Calculations on CaO₂ (space group C2/c, no. 15) with r2SCAN meta-GGA yield a cell volume per atom of 12 Å³/atom.

Calculations on a C interstitial in PdTa (space group P4/nmm, no. 129) with r2SCAN meta-GGA yield an E_bind (single C interstitial) of -0.56 eV, a V(host + one C atom) − V(host) of 7.4 Å³ and a change in total magnetic moment of the cell on adding one C atom of 0.00 μB.

With r2SCAN meta-GGA, we obtain for H₁₃Li₁₃Pd₁₀ (space group Pmmm, no. 47) a modulus of rigidity of 31 GPa and a modulus of elasticity of 77 GPa.

Calculations on Ge (space group C2/m, no. 12) with r²SCAN+rVV10 yield a Wulff-shape surface energy Σγ_hkl A_hkl/ΣA_hkl of 1.03 J/m2, a proportion of the equilibrium particle surface occupied by the dominant facet type of 36 %, a flatness of the equilibrium crystal habit of 1.33, an elongation of the crystal's equilibrium form of 1.03, a Wulff crystal sphericity of 0.90 and a formation energy at a particle size of 5 nm of 0.244 eV atom⁻¹. In the lab, Ge (Fd-3m) shows a surface energy of 1.06 J/m² ({111} implied).

With r2SCAN meta-GGA, we obtain for the (10-11) surface of RbYTeSe (space group R3m) a surface energy σ of 0.4 J/m2.

Calculations on Ag₂₄AsPd₁₁ (space group Cm, no. 8) with r2SCAN meta-GGA yield a cell volume per atom of 16 Å³/atom.

With r2SCAN meta-GGA, we obtain for Cu₂LiO₄Sb (space group C2/c, no. 15) a calculated density of 5.64 g/cm3, a formation energy ΔE_cp relative to the most competing phases of 50 meV atom⁻¹ and a cohesive energy of the solid of 4.19 eV atom⁻¹.

With a learned potential, on slabs that it relaxed and DFT didn't, we obtain for Ba₂Ga₁₂La₅Sr (space group R3̄m, no. 166) a weighted surface energy ⟨γ⟩ from the Wulff construction (slabs optimised with an ML potential, not with DFT) of 0.67 J/m2, an area fraction of the dominant facet family in the Wulff shape (MLIP-relaxed slabs, no DFT relaxation) of 59 %, a Wulff shape flatness (MLIP-relaxed slabs, no DFT relaxation) of 2.83, an equilibrium morphology elongation (slabs optimised with an ML potential, not with DFT) of 1 and an equilibrium morphology sphericity (slabs optimised by ML potential, not by DFT) of 0.76.

With r²SCAN+U, we obtain for O₄Sn₂Ti (space group P4₂/mbc, no. 135) a net magnetization of 0.0 μ_B/atom.

With HSE06 hybrid DFT, we obtain for AsO₃Tl (space group R3̄, no. 148) a calculated minimum direct energy gap of 3.39 eV.

Calculations on alpha-O₅V₂ with r2SCAN meta-GGA yield a net magnetization of 0.0 μ_B/atom.

With r2SCAN meta-GGA, we obtain for Mn4BSb2 (space group I4/mcm) a highest magnetic moment on any atom of 3.13 μB, a net magnetization of 1.35 T, an absolute value of the spin polarization at E_F of 50 % and a ferromagnetic stabilization energy relative to the lowest competing magnetic order of 19 meV per magnetic atom.